Crystal & Symmetry & Method & Bulk modulus [GPa] \\
\hline
NaIrSe$_2$ (sodium iridium selenide) & P-3m1 & PBEsol & 64 \\
Ca$_2$Pd$_3$Si (calcium palladium silicide) & R-3m & HSE06 & 97 \\
LuRb$_2$SbTe$_4$ & P2/m & PET-MAD-S 1.6 (machine-learned potential) & 28 \\
ordered Cd$_{0.25}$Hg$_{0.75}$S$_{0.25}$Se$_{0.25}$Te$_{0.5}$ & No. 8 & Stillinger-Weber (force field) & 49 \\
BaSrMg4As4 & C2/m & LDA & 54 \\
intermetallic Mg$_4$CuAg$_3$Al$_4$ & P2/m & EAM (force field) & 81 \\
Rb3HCl2 & P-3m1 & PET-MAD-S 1.6+D3(BJ) (machine-learned potential) & 15 \\
GeMgN$_2$ & R3m & PBEsol & 138 \\
Ag$_2$Ba$_2$Cl$_2$SeTe & P4mm & PET-MAD-S 1.6+D3(BJ) (machine-learned potential) & 38 \\
Sr$_3$ZrAl$_2$O$_9$ (strontium zirconium aluminum oxide) & P-3m1 & PBEsol & 158 \\
intermetallic MnPtNi$_4$ & Cmmm & PBEsol & 219 \\
Mg$_3$PdAl$_3$Ge$_2$ (magnesium palladium aluminum germanide) & P-62m & PBEsol & 81 \\